Calculated properties

MgHfH4 (space group R-3m) | PBEsol, from the Fermi surface | average plasma frequency ω_p 4.49 eV
rhombohedral KTaMoO6 (space group #160) | LDA | volumetric mass density 5.88 g/cm3
NaMnP (space group P4/nmm) | r2SCAN | volumetric mass density 3.22 g/cm3 | energy above the convex hull of competing phases -161 meV per atom | cohesion energy 3.28 eV per atom [measured: density 3.13 g/cm³ (Cu2Sb type, measured density)]
hexagonal NaCaSb (space group #194) | r2SCAN+rVV10 | wavenumber of the lowest optical phonon at the Γ point 82 cm⁻¹ | highest phonon frequency at Γ with the non-analytical term correction 219 cm⁻¹
hexagonal SrBeGe (space group #194) | r2SCAN+rVV10 | volume per atom 22 Å³/atom
cubic Mn2RuRh (space group #225) | r2SCAN | volumetric mass density 9.56 g/cm3 | cohesion energy 4.80 eV per atom | total DOS at the Fermi energy 0.60 per eV per atom
β′-MoO3 | r2SCAN+rVV10 (remark: without LO-TO splitting) | ω_max(Γ) 1021 cm⁻¹ [measured: MoO3 (Pnma): highest zone-centre phonon 996 cm⁻¹ (298 K, b_u Mo-O stretch, infrared)]
CsScHf2O6 (space group Imm2) | HSE06 | theoretical E_g 6.2 eV
PtSnS (space group Pca21), temperature: 300 | Boltzmann equation in PET-OMAD (on a structure that the potential relaxed and DFT didn't) | mean phonon thermal conductivity κ_ph at 300 K from the Peierls-Boltzmann equation with a learned interatomic potential 15.20 W/m·K | lattice thermal conductivity (LTC) along the highest-LTC direction, MLFF-based BTE, 300 K 16.20 W/m·K | phonon thermal conductivity κ_ph in the direction where it is lowest, from the Boltzmann equation with an ML potential at 300 K 13.7 W/m·K | ratio of maximum to minimum directional lattice thermal conductivity at 300 K from the Boltzmann transport equation with a machine learning interatomic potential 1.18 | isotropic average of κ_l at 300 K in the absence of isotopic disorder (MLFF-based Boltzmann transport calculation) 15.90 W/m·K | avg. phonon linewidth/frequency (300 K, BTE, ML potential) 0.3 %
tetragonal ordered Ba0.5Ca0.5HI (space group #99) | rev-vdW-DF2 | volumetric mass density 4.61 g/cm3 | energy above the convex hull of competing phases 64 meV per atom
rhombohedral CsRhSe2 (space group #166) | r2SCAN+rVV10 | net magnetic moment μ 0.0 μB/atom
CoSbTe (space group Pmn21) | r2SCAN | integrated solar absorptance A_sol of an optically flat surface 49 % | localised surface plasmon Q factor (−ε_1/ε_2) for 555 nm light 0.00 | reflectivity at 555 nm 52 % | daylight transmittance at a film thickness of 10 nm 16 % | reflectance difference between polarizations at 555 nm 2 points
tetragonal Y5In3 (space group #140) | r2SCAN | volumetric mass density 5.73 g/cm3 | energy above the convex hull of competing phases 0 meV per atom | cohesion energy 4.03 eV per atom | total DOS at the Fermi energy 0.53 per eV per atom
monoclinic BeHSCl (space group #9) | time-dependent LDA | main EELS peak energy (TDDFT) 20.6 eV
cubic Ca3SbN (space group #221), start: r²SCAN | GW (G₀W₀@r2SCAN) | theoretical E_g 1.5 eV
orthorhombic BaCaPt (space group #62) | PBEsol | theoretical E_g 0.0 eV